DFT results

MoPd12Sn3 in P4/mmm by DFT-LDA => density of states within about 0.4 eV of the Fermi energy 0.544 states/eV per atom, spin polarization near EF 8.68 %, maximum spin magnetic moment on a single atom 0.528 μB
Heusler ZrAu2In, neutral point defect Au_{Zr}, 32-atom cell, μi = μi(pure element) by DFT (PBEsol) => defect formation energy 2.1 eV
InGa2AlO6 in C2/c, (110) facet, slab thickness = 13.0 Å by r2SCAN+rVV10 => E_vac − E_CBM 4.4 eV
TiMo3 in Cmmm, (010) facet, slab thickness = 6.7 Å by DFT-LDA => electron work function 5.1 eV
Hg2NbF6 in P-31m, neutral point defect V_{F}, 27-atom cell, μi = μi(pure element) by DFT (PBEsol) => defect formation energy 2.4 eV
Li2TlAsSe2S2 in Fmm2 by SCAN0 => volume 24 Å³ per atom
La3RuIn in P63/mmc, (10-10) surface, 19.5 Å film by r2SCAN+rVV10 => electron work function 3.1 eV
Li2UN2 in P-3m1, (10-11) facet, slab thickness = 10.5 Å by DFT (PBEsol) => surface energy σ 1.0 J m-2
Gd3FeAlS7 in P6_3 by ωB97X => maximum spin magnetic moment on a single atom 6.846 μB
Ti4AuZnC2 in P-6m2 by DFT (PBEsol) (remark: without LO-TO splitting) => ω_max(Γ) 645 cm^-1
Ta6WMo in I4/mmm, (100) surface, 11.4 Å film by EAM (force field) => surface energy σ 2.1 J m-2
Sc2SbBi in Pbcm by rev-vdW-DF2 => density of states within about 0.4 eV of the Fermi energy 0.299 states/eV per atom
Sn2GeTe4 in P-1, neutral point defect V_{Te} (5-fold site), 35-atom cell, μi = μi(pure element) by r2SCAN meta-GGA => defect formation energy 0.8 eV
Ag3InTiSe4 in P-43m by DFT (PBEsol) => bulk modulus 39 GPa
MgCoCuO4 in Imma, neutral point defect V_{O} (3-fold site), 28-atom cell, μi = μi(pure element) by r2SCAN meta-GGA (remark: doubtful) => defect formation energy 3.6 eV
BaPd2P4 in I4/mmm by HISS+SOC => calculated band gap 0.0 eV
Sr3ScTi2O9 in P-3m1, N substituting for O (next to 2 Ti), 1 in 18 by HSE06 hybrid DFT (remark: doubtful: the cell isn't fully relaxed) => density of states within about 0.4 eV of the Fermi energy 0.093 states/eV per atom
MnPdP in P4/nmm, neutral point defect V_{P}, 24-atom cell, μi = μi(pure element) by HSE06 hybrid DFT (remark: doubtful: it includes the strain energy of another functional's geometry) => defect formation energy 1.1 eV
Ta3Ti2Tl3 in Amm2 by DFT (PBEsol) => average nearest-neighbor distance around Ta (CN = 12) 2.988 Å
Hf3Ti2In3 in P6_3/mcm, point defect Mg_{In}, doped with 16.7% magnesium by HSE06 hybrid DFT => density of states within about 0.4 eV of the Fermi energy 0.846 states/eV per atom
SrAgTaS4 in P2_1/m, (100) facet, slab thickness = 11.8 Å by DFT (PBEsol) => E_vac − E_CBM 4.1 eV
MgSc2Mn in P4/mmm by MACE-MPA-0 (machine-learned potential) (remark: without LO-TO splitting) => ω_max(Γ) 197 cm^-1
Ba3SrNb2O9 in P-3m1 by HSE06 hybrid DFT => calculated widest band gap in the vicinity of the Fermi level 4.566 eV, calculated electronic gap between occupied and empty levels 4.566 eV
Y2Ir3Zn in R-3m by BLYP => density of states within about 0.4 eV of the Fermi energy 0.686 states/eV per atom